First-principles data

Bi-substituted 3C-SiC (F-43m, 0.926% of the Si sublattice, dopant concentration 4.5×10²⁰ cm⁻³), non-SOC calculation, ordered array of neutral impurities, host at its undoped r2SCAN lattice constants / TASK on r²SCAN geometries (remark: not checked against measurements) / Fermi energy measured from the bottom of the conduction band in the dopant-free host with as many added electrons and a uniform neutralizing background: 0.325 eV
amorphous indium gallium zinc oxide with an atomic ratio of In:Ga:Zn = 2:1:1, Ga atom (bonded to 4 O at 1.81 to 1.92 Å) (the lower in coupling of 2 such), defect-free quenched configuration #5 / r2SCAN (remark: such values missed their lab check; a learned potential made the glass) / ⁷¹Ga QCC (C_Q): -18.6 MHz / quadrupolar asymmetry: 0.54
molybdenum (No. 229), substrate-free layer, 2.9 nm thick, parallel to the (110) plane, number of atomic layers: 13, T: 300 K, transport axis: [001] / PBEsol + non-self-consistent spin-orbit coupling on rescaled r²SCAN geometries (remark: not checked against measurements) / width-normalised Sharvin conductance GSh/W: 48.7 G₀/nm / Sharvin conductance per unit cross section GSh/A: 1.31 ×10¹⁵ S/m² / ballistic conductance per area normalized to the bulk value: 1.01 / σ/σ_bulk (same constant τ): 0.905
scission of surface-bound Al(CH3)F2 into surface-bound AlF2 and CH3 on the Al/Ni termination of NiAl(110) / RPBE//rev-vdW-DF2 (remark: this method puts whole depositions too far uphill) / ΔE of reaction with adsorbates at infinite separation: 0.78 eV
NH2/NH-terminated β-Si3N4(0001) with 6.0 NH2 nm⁻² and 6.0 NH nm⁻², Si atom (in Cl2Si; bonded to 2 Cl, and to N of the surface) of the adsorbed product of the step N-SiCl3* + H → N-SiCl2* + HCl (earlier: SiCl4 binds at N-H and loses Cl as HCl), coverage = 0.67/nm2 / r²SCAN ΔSCF on r²SCAN+rVV10 geometries (remark: its lab check passed, but had no case like this; the product may have lower forms; less sure, as electrons probably drifted into a level that the hole pulls down) / Si 2p3/2 binding energy (referenced to the vacuum level of the adsorbate-free surface, calibrated to one measured line): 106.32 eV / Si 2p3/2 CLS relative to the substrate component: 1.65 eV / core-hole screening contribution to the Si 2p3/2 BE shift relative to the substrate signal: 0.04 eV
gas-phase reaction Sb(SiMe3)3 + H2O → Sb(SiMe3)2(OH) + SiHMe3 / PBE0-D3(BJ) (remark: not checked against measurements) / ΔH(298 K) of reaction: 73.8 kJ/mol / entropy of reaction at 298 K and 1 bar: 49 J/(mol K)
first intermediate in the aqueous cleavage of the Si-Si bond of SiH(SiH3)2-SiH3 (a cluster model of silicon) by water (helped by NH3), 3 further explicit waters, etchant at 1 mol/L, associative path; at this point: adduct / ωB97M-V/SMD//B3LYP-D4 / Si–Si(leaving group) Wiberg bond index: 0.96 / intrinsic atomic orbital partial charge on the central silicon atom: 0.37 e / leaving-silicon IAO charge: 0.33 e / Wiberg bond order (WBO) of the new silicon–oxygen bond: 0.37
one added water molecule (whole or as two hydroxyls) in amorphous In-Zn oxide (In:Zn = 1:3), at a site beside a void where it rests at charge 0 as two hydroxyls, with O bonded to Zn at 1.96 Å, Zn at 2.08 Å, Zn at 2.48 Å, and O bonded to Zn at 2.07 Å, In at 2.16 Å, Zn at 2.37 Å, Fermi level at the conduction band minimum, against water vapour / DD-PBE0 (remark: a learned potential made the glass; not checked against measurements, and a related check on crystals missed; without dispersion; one site in one model) / formation energy of the defect in the 0 charge state: -0.79 eV